Ga2Ni3Tm in P6/mmm, No. 191 was studied in r2SCAN, where its electron occupation of the 5d subshell per thulium atom equals 2.1, its mean energy of the filled thulium 5d states measured from the Fermi level equals -3.15 eV, its electron occupation of the 3d subshell per nickel atom equals 8.9, its mean energy of the filled nickel 3d states measured from the Fermi level equals -2.23 eV, its electron occupation of the 4s subshell per gallium atom equals 1.1 and its mean energy of the filled gallium 4s states measured from the Fermi level equals -7.45 eV. Within r2SCAN, Cu4YGe2 in P42/mnm, No. 136 is found to have an electron occupation of the 4p subshell per germanium atom of 3.5 and a mean energy of the filled germanium 4p states measured from the Fermi level of -3.24 eV.